First-principles data

[r2SCAN] InNbPd4 in No. 12: plasma frequency = 4.38 eV, rms electron group velocity at EF = 4.99 ×10⁵ m/s, product of resistivity and mean free path = 13.8 ×10⁻¹⁶ Ω m², lowest free-carrier plasma energy = 3.52 eV, highest plasma frequency ωp in any direction = 5.16 eV, figure of merit ρλ along the optimal transport axis = 9.96 ×10⁻¹⁶ Ω m²
[r2SCAN] Ca3Ge4La3 in No. 38: plasma frequency = 1.58 eV, rms electron group velocity at EF = 2.67 ×10⁵ m/s, product of resistivity and mean free path = 54.0 ×10⁻¹⁶ Ω m², lowest free-carrier plasma energy = 0.94 eV, highest plasma frequency ωp in any direction = 1.98 eV, figure of merit ρλ along the optimal transport axis = 36.5 ×10⁻¹⁶ Ω m²